DFT results

We ran ωB97M(2)//PBE0-D3(BJ) on the gas-phase reaction Ti(OiPr)4 + H2 → TiH(OiPr)3 + iPrOH (remark: not checked against measurements) and found that its heat of reaction at 298 K (ΔH, negative if exothermic) is 144.0 kJ/mol.
We ran r2SCAN+rVV10//rev-vdW-DF2 on gaseous MoCl5 in the saturated vapor over solid Mo2Cl10 (molecular crystal, space group C2/m, 3 formula units per primitive cell) (remark: the same calculation in rev-vdW-DF2 missed its lab check on differences between like compounds; melting and decomposition are ignored; the crystal's vibrations may need more k-points; the crystal's electronic state is unsure) and found that its yi at T_sat(1 Torr) is 1.
When the reaction Si-N + NH3 → Si-NH2 + H-N of one molecule with one Si-N bond in amorphous SiOCN with 11% H (modelled as Si40O40N18C10H14) (at one 1.77 Å bond picked as typical, with the attacked Si bonded to 1 O, 2 N and 1 C, and the leaving N to 3 Si at angles of 107° and 122° to the bond, with the molecule beside it, before it reacts) is calculated with r2SCAN+rVV10 (remark: the glass is a bond-switching model; other bonds change too), the separation between the Si under attack and the departing N is 1.77 Å, the separation between the Si under attack and the incoming molecule's N is 3.22 Å, the r(N_mol···H_transferred) is 1.04 Å and the interatomic distance between the departing N and the migrating H is 1.63 Å.
We ran PBEsol ΔSCF on r2SCAN+rVV10 geometries on a surface Si atom (bonded to 3 Co and 2 Si, and to F of the adsorbate; level with the adsorbate-free surface's top heavy atom; one of 2 alike) beside intact adsorbed TiF4 on uncovered (111) face of CoSi₂ with a terminal silicon–cobalt–silicon trilayer (adsorbed at an areal density of 0.91/nm²) (remark: its lab check passed, but had no case like this) and found that its Si 2p3/2 core-level binding energy (CLBE, Fermi-level reference, aligned to one measured peak) is 99.96 eV and its Si 2p3/2 core-level shift with respect to the substrate line is 0.38 eV.
We ran r2SCAN molecular dynamics on a recoiling O atom in HfO2 (monoclinic baddeleyite structure, axes a < b < c, β = 99°, bonded to 4 Hf, 192-atom cell at 0 K, kicked along [-1 0.34 0.28], 20° from pointing at a bonded neighbour, on a line that passes 0.7 Å from the Hf atom 2.0 Å ahead, one trajectory after a recoil of 29.7 eV) (remark: the pseudopotentials are a few % off in the closest collision) and found that its ΔE_pot at 28.26 fs (relative to the pristine crystal) is 12.19 eV, its ΔE_pot at 42.46 fs (relative to the pristine crystal) is 16.88 eV, its ΔE_pot at 61.99 fs (relative to the pristine crystal) is 18.01 eV, its ΔE_pot at 92.83 fs (relative to the pristine crystal) is 18.09 eV, its ΔE_pot at 140.58 fs (relative to the pristine crystal) is 17.66 eV and its ΔE_pot at 210.61 fs (relative to the pristine crystal) is 16.63 eV.
When an O atom (bonded to 2 In, 1 Ga and 1 Zn; 3.91 Å from the defect) at an O vacancy (charge +2; the missing O was bonded to 1 In and 3 Zn; nearest metals Zn at 2.2 Å, In at 2.3 Å, Zn at 2.5 Å, Zn at 2.5 Å and Zn at 3.4 Å) in amorphous phase of In-Ga-Zn-O with 3:1:2 cation stoichiometry is calculated with r2SCAN meta-GGA (remark: such values missed their lab check; a learned potential made the glass), the nuclear quadrupole coupling constant C_Q of ¹⁷O is 2.66 MHz and the EFG asymmetry parameter η is 0.10.
When pyridine adsorbed on hydroxylated wurtzite ZnO(0001), with 5.6 bridging OH per nm² (adsorbed without dissociation, 0.92/nm²) is calculated with r2SCAN+rVV10 in VASP (remark: not checked against measurements; the slab has an unscreened polarization field; a bond of the surface opens), the E_slab+ads − E_slab − E_ads,free is -0.88 eV.
When C incorporated on the B sublattice in c-BN ([defect] = 1×10²⁰ cm⁻³, q = +1, ignoring scattering from mobile carriers) is calculated with r2SCAN + T-matrix and Boltzmann transport (remark: this method missed its lab check on dopants that give free carriers; the defect's scattering is probably a little low), the suppression of the phonon thermal conductivity at 300 K is 5.9 % and the added lattice thermal resistivity Δ(1/κL) at 300 K is 0.076 m K/kW.
We ran scalar-relativistic LDA on the Zr + In system (two neutral atoms in free space) (zero of energy at infinitely separated atoms, lowest electronic state obtained) (remark: not checked against measurements) and found that its two-body interaction energy at 0.7 Å separation is 966.5 eV, its two-body interaction energy at 0.8 Å separation is 572.9 eV, its two-body interaction energy at 0.9 Å separation is 349.0 eV, its two-body interaction energy at 1 Å separation is 221.0 eV, its two-body interaction energy at 1.1 Å separation is 144.4 eV and its two-body interaction energy at 1.2 Å separation is 96.17 eV.
When a surface O atom (bonded to Si, and to Al of the adsorbate; 0.3 Å below the adsorbate-free surface's top heavy atom) beside the adsorbed product of the step O-SiMe3* + [AlMe2(OiPr)]2 → O-Al2Me3(OiPr)2* + SiMe4 (earlier: SiMe3(NMe2) binds at O-H and loses NMe2 as HNMe2) on α-cristobalite SiO₂(101) with 4.9 Q³ silanols/nm² (adsorbed at an areal density of 0.61/nm²) is calculated with HSE06 ΔSCF on r2SCAN+rVV10 geometries (remark: its lab check passed, but had no case like this; the product may have lower forms), the O 1s XPS binding energy referred to the vacuum level of the surface before adsorption and calibrated to a single measured peak is 536.74 eV and the O 1s core-level shift with respect to the substrate line is -1.21 eV.
When a neutral C atom on Si's site in clean Si(001)-2×1, strained by −1.5% in its plane (2.29 nm² cell) is calculated with r2SCAN+rVV10 (remark: its k-points omit Γ, so the gap may be too wide), the highest occupied level of the slab (with C in the fourth atomic layer (between the dimer rows), relative to vacuum) is -5.33 eV, the lowest unoccupied level of the slab (with C in the fourth atomic layer (between the dimer rows), relative to vacuum) is -4.71 eV, the highest occupied level of the slab (with C in the fourth atomic layer (under a dimer row), relative to vacuum) is -5.30 eV and the lowest unoccupied level of the slab (with C in the fourth atomic layer (under a dimer row), relative to vacuum) is -4.70 eV.
When the asymmetric 43° grain boundary (-5 -3 4)/(0 -1 3) in θ-CuAl2 is calculated with r2SCAN + Landauer transport (remark: this method missed its lab check on pure metals' clean boundaries), the resistance-area product is 0.851 fΩ m², the mean electron reflection probability for incidence from the (5̄ 3̄ 4) grain is 43.4 %, the mean electron reflection probability for incidence from the (0 1̄ 3) grain is 49.2 % and the area-normalised Landauer conductance, G/A is 0.5445 ×10¹⁵ S/m².
We ran DFT (PBEsol) on h-BN-like AlN with 50% Lu substitution on the cation sublattice, layers constrained to be planar (zero stress, one Al₂₄Lu₂₄N₄₈ special quasirandom structure (SQS)) (remark: not checked against measurements) and found that its energy referenced to the wurtzite polymorph is 81.7 meV per formula unit.
We ran rev-vdW-DF2 on the band of the bend of SiH bonded to three Si (the lower in wavenumber of 2 such; one mode per cell) at the reacting site after the step BH3(g) → BH2* + H* (at the two atoms of one dimer (bare Si and bare Si)) on clean (2 × 1) Si(001) surface (slab model with a cell area of 2.4 nm²) (remark: not checked against measurements; the product may have lower forms) and found that its integrated IR absorption intensity per cell, polarised along the surface normal is 0.4 km/mol.
We ran r2SCAN meta-GGA on an O atom (bonded to 2 In and 2 Zn; 3.86 Å from the defect) at interstitial H (charge -1; as H on metal; nearest metals Zn at 1.7 Å, Ga at 1.7 Å, Zn at 2.8 Å, Zn at 2.9 Å and Ga at 3.1 Å) in amorphous phase of In-Ga-Zn-O with 5:1:3 cation stoichiometry (remark: such values missed their lab check; a learned potential made the glass; usually not the lowest form at this charge; includes a lasting rearrangement of the glass) and found that its nuclear quadrupole coupling constant C_Q of ¹⁷O is 2.53 MHz and its EFG asymmetry parameter η is 0.39.
When B-doped wurtzite AlN with B on 16.7% of cation sites ((0001) monodomain film, in-plane biaxial strain +2%, a single quasi-random Al₄₀B₈N₄₈ configuration) is calculated with r2SCAN meta-GGA (remark: the same calculation in r2SCAN+rVV10 missed its lab check), the effective d33 of a film clamped by its substrate, along the film normal is 5.02 pm/V.